Simulation summary

bilayer of GaSe-type In2SeTe (Se-In-In-Te from the bottom) on GaSe-type In2SeTe (Te-In-In-Se from the bottom) in AbbA AccA stacking, stacking written from the bottom layer up, anion sites capitalized; DFT (LDA) (remark: not checked against measurements); total energy relative to AbbA BaaB stacking 92.83 meV per unit cell; perpendicular distance between facing atomic planes of neighbouring layers 3.731 angstrom
adsorbate-free monoclinic ZrO₂(001) surface, ordered monolayer of the amine C12H27N (R-NH2 → RNH2*, R = dodecyl), surface density 3.73 molecules per nm², 1 in each cell; rev-vdW-DF2; tail gauche bond count 0 per cell; average number of bonds to the surface 1 per molecule; adsorbate–surface N–Zr bond length 2.40 angstrom
Si₄₂C₁₀O₆₄ model of amorphous silicon oxycarbide containing 9 at.% carbon and no hydrogen, reaction Si-C + HCl → Si-Cl + H-C of one molecule with one Si-C bond, r(Si–C) = 1.88 Å, one bond selected for low ETS, attacked Si CN = 2 (O) + 2 (C), leaving C CN = 4 (Si), θ(Si–C–Si) = 87°/109°/139° to this bond; r2SCAN+rVV10 (remark: the glass is a bond-switching model; rough, as the saddle's unstable mode wasn't resolved); ZPE correction to the barrier measured from the separated reactants (free gas and empty glass) 0.04 eV
gallium nitride, iron on the gallium site adjacent to scandium on the gallium site, charge +1, spin 2, about C1 symmetry, nucleus: Ga with 4 N at 1.93 to 2.01 Å, 3.15 Å from the atom with the most spin; r2SCAN on HSE06 geometries (remark: the isotropic part lacks core polarization; in a test radical the isotropic part was over 25% off the all-electron value); Fermi contact term for ⁶⁹Ga 18.1 MHz; axial hyperfine coupling constant b of ⁶⁹Ga (with A∥ = a + 2b) -0.21 MHz
polar orthorhombic (Pca21) Hf₀.₇₅Zr₀.₂₅O₂ with Ga on 12.5% of the cation sites and compensating vacancies on 3.12% of the O sites, mechanically free, single Hf₂₁Zr₇Ga₄O₆₂ SQS, monodomain, long axis as 1, polarization as 3, sign of P taken from the fluorite reference; r2SCAN+rVV10 (remark: not checked against measurements); elastic stiffness coefficient c44 (Voigt notation) 73 GPa; elastic stiffness coefficient c55 (Voigt notation) 59 GPa; elastic stiffness coefficient c66 (Voigt notation) 86 GPa
amorphous In2O3, O atom (bonded to 4 In; 2.76 Å from the defect) at an O vacancy (charge +2; the missing O was bonded to 4 In; nearest metals In at 2.4 Å, In at 2.4 Å, In at 2.4 Å, In at 2.5 Å and In at 3.1 Å); LAK on r2SCAN geometries (remark: such values missed their lab check; a learned potential made the glass); ¹⁷O C_Q 3.69 MHz
H_i near the HfO₂/GaAs(001) interface with Ga termination, 0.7 Å into the amorphous HfO2 from interface 2, the lower cation-terminated (001) face of GaAs against HfO2, bonded to 1 O at charge +1, bonded to 1 O at charge -1; TASK (remark: one site in one model; the H stays a proton, with its electrons on the stack's own atoms; the same calculation in HSE06 missed its lab check); U_eff (q = 0) -1.04 eV
Ti-substituted Hf site at the (110) twin boundary of monoclinic-phase HfO₂, charge state 0, one solute atom per 1.15 nm²; DFT (PBEsol) (remark: not checked against measurements; the cut leaves faces that lie above the crystal's plain ones); free-surface minus interface segregation energy per solute atom (Rice-Wang, negative = embrittling), with the solute at its as-cleaved surface site -0.30 eV
the reaction HCOOH* → CHOH* + O* on Ir(111) precovered with 2.9 CH2CHCH2 per nm², 1.03 nm² cell; harmonic transition-state theory on RPBE//rev-vdW-DF2 (remark: the reactant is unbound in this method, so this means little); log10 of the forward rate constant in s⁻¹ at 200 °C -2.0; log10 of the forward rate constant in s⁻¹ at 300 °C 0.4; log10 of the forward rate constant in s⁻¹ at 400 °C 2.1
NbAl3 in I4/mmm, D022 structure, in tension along [100], other stresses relaxed; DFT (r2SCAN); separation of the niobium–aluminum neighbours most extended by the load at 0% applied tensile strain 2.875 angstrom; separation of the niobium–aluminum neighbours most extended by the load at 1% applied tensile strain 2.887 angstrom; separation of the niobium–aluminum neighbours most extended by the load at 2.5% applied tensile strain 2.906 angstrom; separation of the niobium–aluminum neighbours most extended by the load at 5% applied tensile strain 2.940 angstrom; separation of the niobium–aluminum neighbours most extended by the load at 7.5% applied tensile strain 2.976 angstrom; separation of the niobium–aluminum neighbours most extended by the load at 10% applied tensile strain 3.013 angstrom
fluorine-passivated α-Al₂O₃(0001) with 15.3 fluorine atoms per nm², ligand transfer F* + AlCl2(CH3) → Cl* + AlFCl(CH3), which hands Cl to a top Al atom (originally bonded to 3 O and 3 F), periodic surface cell, 1.37 nm² in area; HSE06-D3(BJ)//r2SCAN+rVV10 (remark: r2SCAN+rVV10 missed its lab check on barriers; a surface atom is also pulled from its site); activation energy from the adsorbed state 1.55 eV; relative energy of the transition state, with the separated reactants as zero 1.04 eV; reverse barrier from the adsorbed products 0.32 eV
reaction AlCpCl* → AlCl* + (Cp)* on Al-terminated Ni2Al3(10-11); harmonic transition-state theory on rev-vdW-DF2 (remark: this method missed its lab check on barriers; the saddle has no imaginary mode on a rigid slab); log10 of the forward rate constant in s⁻¹ at 200 °C 8.2; log10 of the forward rate constant in s⁻¹ at 300 °C 9.2; log10 of the forward rate constant in s⁻¹ at 400 °C 9.9; log10 of the reverse rate constant in s⁻¹ at 300 °C, per site at unit coverages 3.2
amorphous In-Zn oxide (In:Zn = 2:1), O atom (bonded to 3 In; to 4 In without the defect; 2.73 Å from the defect) at an O vacancy (charge +2; the missing O was bonded to 3 In and 1 Zn; nearest metals Zn at 2.1 Å, In at 2.4 Å, In at 2.5 Å, In at 3.0 Å and Zn at 3.7 Å); DFT (r2SCAN) (remark: such values missed their lab check; a learned potential made the glass; includes a lasting rearrangement of the glass); ¹⁷O C_Q 4.46 MHz; EFG asymmetry parameter η 0.33
NH₂- and H-passivated Si(100)-2×1 (one of each per dimer, NH₂ lining one side of the row and H the other), Ta atom (bonded to 5 Cl, and to N of the surface) of intact adsorbed TaCl5, 0.85 nm⁻² coverage; r2SCAN ΔSCF on r2SCAN+rVV10 geometries (remark: not checked against measurements; less sure, as electrons probably drifted into a level that the hole pulls down; less sure for a transition metal in a compound); Ta 4f7/2 core-level shift with respect to Ta bound to 5 Cl atoms in gaseous TaCl₅ -3.24 eV; Ta 4f7/2 final-state shift (screening part only) vs. Ta bonded to 5 Cl in TaCl₅(g) -2.29 eV
N-terminated (101̄1) surface of epsilon-phase TaN containing one Ga-on-Ta point defect at a depth of 3.7 Å; rev-vdW-DF2 (remark: this method missed its lab check on pure metals); formation energy of substitutional Ga at the Ta site relative to GaH₃(g) − 3/2 H₂(g) and Ta(s) 2.89 eV
adsorbed OH on Mo(110) with preadsorbed CO at 12.5 per nm², slab area 1.12 × 10⁻¹⁴ cm² per cell; optB88-vdW//rev-vdW-DF2 (remark: the same calculation in rev-vdW-DF2 missed its lab check on clean surfaces); formation energy w.r.t. H₂O(g) + H₂(g) -0.85 eV; E_ads − E_ads(clean surface), positive if weaker 0.61 eV